Calculated properties

compound & symmetry & functional & colour CIELAB (L*) & colour CIELAB (a*) & colour CIELAB (b*) & colour CIELAB (C*) \\
\hline
BaSnTe2F & P4/nmm & r2SCAN+rVV10 & 71 & -7 & -8 & 11 \\
LaBiSb & Cmcm & r2SCAN+rVV10 & 76 & -1 & -1 & 2 \\
Li2SbSe3 & C2/m & r2SCAN & 57 & 7 & -9 & 12 \\
SrCu2SbAs & P4/nmm & r2SCAN & 62 & 3 & -11 & 12 \\